First-principles data

Within B3LYP-D4/C-PCM, the second transition state in the aqueous cleavage of the Si-O bond of SiF-O at a corner of the cube Si8O12, whose other corners bear H (a cluster model of SiO2) by water (3 further explicit waters, in pure water, associative path; at this point: H transfer) is found to have a silicon–oxygen separation along the bond to the leaving group of 1.653 Å and an unsigned wavenumber of the imaginary mode of 460 cm^-1.
the gas-phase reaction TaH(NMe2)4 → Ta(NMe2)3 + HNMe2 was studied in ωB97M(2)//PBE0-D3(BJ) (remark: not checked against measurements; the saddle lies below the separated products), where its enthalpy of activation, ΔH‡, at T = 298 K for one step equals 208.1 kJ mol⁻¹.
Within r2SCAN+rVV10, one NH3 molecule in Si<sub>4</sub>O<sub>5</sub>N<sub>2</sub> in non-crystalline form (at one cell's bottleneck, in a ring of 7 Si, 2 N and 5 O atoms, centred 1.79 Å from the nearest atom of the undisturbed glass, closest contact N to Si 1.80 Å) (remark: a learned potential made the glass; bonds of the glass change) is found to have a hop length d over the migration barrier of 2.2 Å, a max net atomic shift over the hop (glass atoms only) of 1.1 Å, a diffusion barrier of that individual hop from its less stable site, with coarser settings of 0.76 eV and a hopping barrier for that one jump from its deeper minimum, using coarser settings of 0.86 eV.
Within HSE06 on r2SCAN geometries, an O atom (bonded to 1 In and 2 Ga; to 1 In and 3 Ga without the defect; 2.02 Å from the defect) at an O vacancy (charge 0; the missing O was bonded to 2 Ga and 1 Zn; nearest metals Ga at 1.3 Å, Zn at 1.9 Å, Ga at 2.5 Å, Ga at 3.1 Å and Zn at 3.4 Å) in am-InGaZnO<sub>4</sub> (remark: such values missed their lab check; a learned potential made the glass) is found to have a NQCC C_Q for ¹⁷O of 3.20 MHz.
Within HSE06//r2SCAN+rVV10, the removal of one surface atom as GaF3(g) on GaN(0001) having three Ga–NH<sub>2</sub> and one Ga–NH<sub>3</sub> per four top-layer Ga atoms, with 2.9 Ga–NH<sub>2</sub> per nm² then converted to Ga–F (1.05 nm² supercell) (remark: not checked against measurements; an upper bound; the polar slab has an unscreened field) is found to have an E<sub>rem</sub>, lowest value among the sites found, any ligands sourced from the surface of 7.98 eV.
Within ωB97M-V//PBE0-D3(BJ), the gas-phase reaction BiCl2(OSiMe3) → BiCl2 + OSiMe3 (remark: not checked against measurements) is found to have a bond dissociation enthalpy at 298 K of 319.3 kJ mol⁻¹, a ΔG<sub>rxn</sub> at 298 K and 1 bar of 264 kJ mol⁻¹, a ΔG<sub>rxn</sub> at 500 K and 1 bar of 225 kJ mol⁻¹ and a ΔG<sub>rxn</sub> at 700 K and 1 bar of 185 kJ mol⁻¹.
Within RPBE//rev-vdW-DF2, the reaction Ru(cymene)(chd)(g) + 32 H2O(g) → Ru(s) + 16 CO2(g) + 43 H2(g) (chd: 1,3-cyclohexadiene, cymene: p-cymene) (remark: this method missed its lab check, putting depositions too far uphill) is found to have a reaction energy without zero-point or thermal corrections of 13.96 eV, a Gibbs free energy change at 200 °C for gaseous reactants and products each at 1 bar of -7.12 eV, a Gibbs free energy change at 300 °C for gaseous reactants and products each at 1 bar of -9.91 eV and a Gibbs free energy change at 400 °C for gaseous reactants and products each at 1 bar of -12.83 eV.
Within rev-vdW-DF2, C* on Rh(111) with 6.0 pre-adsorbed CO* per nm² (supercell area of 1.01 nm²) is found to have a net Bader charge of the adsorbate of -0.34 e, a change in work function due to adsorption of 0.01 eV and a wavenumber of the stiffest harmonic adsorbate mode of 575 cm^-1.
A Zn atom (neighbours O at 1.88, 1.88 and 2.01 Å; nearest metal Zn at 2.91 Å; 1.94 Å from the defect) at an O vacancy (charge +2; the missing O was bonded to 1 Ga and 2 Zn; nearest metals Zn at 1.9 Å, Zn at 2.1 Å, Ga at 2.6 Å, Ga at 3.1 Å and Zn at 3.2 Å) in a-In–Ga–Zn–O with cation ratio In:Ga:Zn = 1:1:2 was studied in DFT (r2SCAN) (remark: not checked against measurements; a learned potential made the glass; without the cell's charged background, about 0.2 eV higher per unit of positive charge; with the core hole its sign may differ), where its Zn 1s binding energy shift in the initial-state approximation, relative to the Zn mean in the pristine film equals 0.74 eV and its ΔE<sub>B</sub>(Zn 1s, initial state) with respect to the same site in the defect-free cell equals 1.37 eV.
Y substituting for Si (Y<sub>Si</sub>) in beta-silicon nitride (charge +1, spin 1, about Cs symmetry, nucleus: N with 2 Si at 1.78 Å, with the most spin) was studied in hybrid DFT (HSE06), where its ¹⁴N A-tensor eigenvalue of smallest magnitude equals -2.37 MHz, its principal component of A(¹⁴N) with the second-largest magnitude equals 54.6 MHz, its A(¹⁴N) principal value (largest in magnitude) equals 55.0 MHz and its core spin-polarisation contribution to the ¹⁴N Fermi contact term equals -37.8 MHz.
Within PBEsol ΔSCF on r2SCAN+rVV10 geometries, a Si atom (in C6H15O3Si; bonded to 3 O, and to O of the surface) of reacted Si(OEt)4 (split into C6H15O3Si (on Mo and O) and C2H5O (on Mo)) on Mo(110)-(2×1)-O (θ = 1/2, 3-fold hollow sites) (adsorbed at an areal density of 0.89/nm²) (remark: its lab check passed, but had no case like this; other products may be lower) is found to have a Si 2p3/2 binding energy (referenced to the Fermi level, calibrated to one measured line) of 102.37 eV.
Within transition-state theory on ωB97M-V//r2SCAN+rVV10, RuO4 adsorbed on a full inhibitor layer of butylphosphonic acid (bound by BuPO3H2 + OH* → PC4H10O3* + H2O; 0.7 per nm²) on methylated a-SiO<sub>2</sub> representing SiOCH, with surface densities of 2.8 nm⁻² for Si-CH<sub>3</sub> and 1.4 nm⁻² for OH (lateral cell area 1.45 nm², under 10 Pa of gas) (remark: not checked against measurements; one patch of a glass that a learned potential made; the slab may have a lower form; with estimated vibrations) is found to have a log10 θ<sub>eq</sub> of the intact molecule at 250 °C, neglecting reactions of -8.4.
An O atom (bonded to 4 In at 2.14 to 2.25 Å) in amorphous In2O3 (defect-free, quenched sample 3) was studied in r2SCAN with semicore states (remark: such values missed their lab check; a learned potential made the glass), where its NQCC C_Q for ¹⁷O equals 1.86 MHz.
Within rev-vdW-DF2//r2SCAN+rVV10, the removal of one surface atom as SiF3(g) on initially bare Si0.5Ge0.5(100), with buckled dimers (p(2×2)), after adsorbing 4.9 F per nm² (1.23 nm² cell) (remark: not checked against measurements; a rebuilt layer, which a real surface needn't reach; an upper bound; one random arrangement of the alloy) is found to have an E<sub>rem</sub>, lowest value among the sites found, any ligands sourced from the surface of 2.78 eV.
Within r2SCAN with semicore states, an O atom (bonded to 1 In and 3 Zn at 1.93 to 2.13 Å) in amorphous ternary oxide containing indium and zinc in a mole ratio of 1 to 1 (melt-quench model no. 2, without defects) (remark: such values missed their lab check; a learned potential made the glass) is found to have a NQCC C_Q for ¹⁷O of -1.10 MHz.
the protonolysis reaction Si(CH<sub>3</sub>)<sub>4</sub>(g) + HCl(g) → SiCl(CH<sub>3</sub>)<sub>3</sub>(g) + CH<sub>4</sub>(g) was studied in ωB97M-V//ωB97X-D3(BJ), where its Eckart tunnelling correction κ for the highest-energy TS at 100 °C equals 1.1, its Eckart tunnelling correction κ for the highest-energy TS at 200 °C equals 1, its Eckart tunnelling correction κ for the highest-energy TS at 300 °C equals 1 and its Eckart tunnelling correction κ for the highest-energy TS at 400 °C equals 1.
Brittle cleavage on a (111) plane containing an interstitial hydrogen layer in silicon (Si) (Fd-3m) (7.8 H atoms/nm² (1 per primitive in-plane cell), charge-neutral supercell, cleaved between atomic layers 2.36 Å apart) was studied in DFT (r2SCAN) (remark: the guests' form in the crystal is probably only metastable), where its largest site magnetic moment with the two halves pulled rigidly apart by 0.65 Å equals 0.21 μ_B, its largest site magnetic moment with the two halves pulled rigidly apart by 0.9 Å equals 0.24 μ_B, its largest site magnetic moment with the two halves pulled rigidly apart by 1.4 Å equals 0.26 μ_B, its largest site magnetic moment with the two halves pulled rigidly apart by 2.2 Å equals 0.26 μ_B and its largest local moment μ<sub>max</sub> in the unrelaxed, widely separated halves equals 0.26 μ_B.
Within ωB97X-D3(BJ), the reactant complex of the gas-phase reaction Mo(MeCp)(CO)2(NO) + Si(OH)(NH2)3 → Mo(OSi(NH2)3)(CO)2(NO) + MeCpH (singlet; second reactant: a molecular model of a silanol on nitride; surface modeled: silicon nitride; MeCpH: 1-methylcyclopentadiene) is found to have a r(H–C) for the bond made in the reaction of 2.71 Å and a Mayer bond index of the H-C bond that the reaction creates of 0.00.
The reaction Si-O + H2O → Si-OH + H-O of one molecule with one Si-O bond in HfSiO<sub>4</sub> in non-crystalline form (typical-bond average, N = 3) was studied in PBE0-D3(BJ) on r2SCAN+rVV10 geometries (remark: barely checked against measurements; a learned potential made the glass; probably about 0.2 eV too low, to judge by coupled cluster on molecules; the search is unsure in glasses with a metal; at some sites the attacked bond doesn't fully break; at some sites it includes the molecule's move from another atom, where it may react more easily), where its E<sub>act</sub> with respect to the molecule's most favorable state next to the bond equals 1.89 eV.
Within r2SCAN+rVV10, InMe3 adsorbed on TiN(111), with a full layer of O in the places of the next N, and H on one O in three (coverage 1.08 per nm², intact) (remark: not checked against measurements; an idealized termination) is found to have an adsorption energy, defined as E(adsorbate/surface) − E(surface) − E(free adsorbate) of -1.28 eV.
Within ωB97M-V//ωB97X-D3(BJ), the gas-phase dissociation GeMe3(OAc)⁺ → GeMe3 + OAc⁺ (rearranged) (remark: not checked against measurements) is found to have a reaction energy for dissociation at 0 K of 3.32 eV.
the reaction Al(CH3CH(CH3)O)(N(CH3)2)* → Al(CH3CH(CH3)O)* + N(CH3)2* on Al-terminated Al3Ti(110) was studied in RPBE//rev-vdW-DF2, where its forward activation barrier from the adsorbed reactant equals 0.92 eV.
The H–Zr complex (H<sub>i</sub>–Zr<sub>Hf</sub>) in m-hafnium oxide (total magnetic moment 1 μB for q = 0 and 0 μB for q = -1, metastable configuration at q = 0) was studied in DD-r2SCAN + one-dimensional multiphonon theory with HSE06 coupling (remark: one charge is never the lowest (negative U); depends on where the coupling is taken; such values missed their lab check badly, and real capture can be far faster), where its direct multiphonon electron capture cross-section at 300 K, charge state 0 equals 1.8e-18 cm².
Within PBEsol on r2SCAN geometries, an interstitial Cu in 42% H a-SiC:H (+1 charge state, average over supercells) (remark: not checked against measurements; the glass is a bond-switching model) is found to have an E<sub>m</sub> for migration 10 Å away from the lowest-energy site of 1.69 eV.
The reaction Ru(dmbd)(CO)3 → C9H9O3Ru* + H* (by C-H scission; Ru(dmbd)(CO)3 = tricarbonyl(2,3-dimethylbutadiene)ruthenium) on bare Co(0001) (0.84 nm² cell, gas at 10 Pa) was studied in transition-state theory on r2SCAN+rVV10 (remark: this method missed its lab check on sticking probabilities; assumes that the H is carried off; crowded by its periodic images; with estimated vibrations), where its log10(r<sub>net</sub> / s⁻¹) per site at 150 °C, competing reactions neglected equals 4.2, its log10(r<sub>net</sub> / s⁻¹) per site at 250 °C, competing reactions neglected equals 4.1, its log10(r<sub>net</sub> / s⁻¹) per site at 350 °C, competing reactions neglected equals 4.1 and its log10(r<sub>net</sub> / s⁻¹) per site at 450 °C, competing reactions neglected equals 4.1.
gaseous Rh(iPr-amd) (name: (N,N'-diisopropylacetamidinato)rhodium) was studied in ωB97M-V//ωB97X-D3(BJ) (remark: a ground state's spin is unsure; spin-contaminated), where its relative electronic energy of the triplet (singlet = 0) equals 0.07 eV.
Within LC-ωPBE-D3(BJ)/SMD//B3LYP-D4, the aqueous cleavage of the Si-O bond of Si(OSi(OH)3)2F-OSi(OH)3 (a cluster model of SiO2) by HF (3 further explicit waters, etchant at 1 mol/L, associative path) (remark: this method missed its lab check) is found to have a relative Gibbs energy of the post-reaction complex (25 °C, separated reactants as zero) of 19.2 kJ mol⁻¹.
Within DFT (r2SCAN), an O atom (neighbours Ga at 1.86 Å (which has 4 O), Ga at 1.87 Å (4 O), In at 2.17 Å (6 O)) in a-In–Ga–Zn–O with cation ratio In:Ga:Zn = 2:2:1 (melt-quench model no. 8, without defects) (remark: not checked against measurements; a learned potential made the glass) is found to have an O 1s binding energy shift in the initial-state approximation, relative to the O mean in the pristine film of 0.54 eV.
an isolated neutral Sc–Rh atom pair (sign convention: + for a positive Rh end, state: lowest found) was studied in scalar-relativistic r2SCAN, where its dipole at 0.6 Å internuclear separation equals -2.50 D, its dipole at 0.7 Å internuclear separation equals -1.38 D, its dipole at 0.8 Å internuclear separation equals -1.48 D, its dipole at 0.9 Å internuclear separation equals -2.51 D, its dipole at 1 Å internuclear separation equals -3.47 D and its dipole at 1.1 Å internuclear separation equals -4.02 D.
Within LAK on r2SCAN geometries, an O atom (neighbours Zn at 2.01 Å (which has 4 O), Zn at 2.02 Å (4 O), In at 2.07 Å (4 O), Zn at 2.13 Å (5 O); 2.55 Å from the defect) at an O vacancy (charge 0; the missing O was bonded to 3 In and 2 Zn; nearest metals In at 1.5 Å, Zn at 2.2 Å, Zn at 2.3 Å, In at 2.6 Å and In at 2.6 Å) in amorphous In-Zn oxide (In:Zn = 1:5) (remark: such values missed their lab check; a learned potential made the glass; the sign means little, as η is near 1) is found to have a NQCC C_Q for ¹⁷O of -2.41 MHz and an EFG asymmetry parameter η of 0.92.
Within r2SCAN+rVV10, Hf<sub>0.5</sub>Zr<sub>0.5</sub>O<sub>2</sub> in the tetragonal P42/nmc structure with Ga replacing 6.25% of the cations, charge-balanced by vacancies on 1.56% of the O sites (on a (111) polar-phase template at +1% epitaxial strain, in its own energetically favored orientation, one Hf<sub>15</sub>Zr<sub>15</sub>Ga<sub>2</sub>O<sub>63</sub> quasirandom configuration) (remark: the tetragonal cell is distorted, and is tetragonal only on average) is found to have a mass density of 8.068 g/cc and an effective polar phonon frequency of 231 cm^-1.
The band of the skeletal bend at C bonded to three C (2 modes per cell) at the reacting site after the step O-H* + Hf(MeCp)2Me(OMe) → O-Hf(MeCp)2(OMe)* + CH4 on hydroxylated α-Al<sub>2</sub>O<sub>3</sub>(0001) surface with 15.3 bridging OH groups per nm² (1.4 nm² surface cell) was studied in r2SCAN+rVV10 (remark: such values missed their lab check in r2SCAN+rVV10; the product may have lower forms), where its ω<sub>harm</sub> (intensity-weighted mean) equals 656 cm^-1.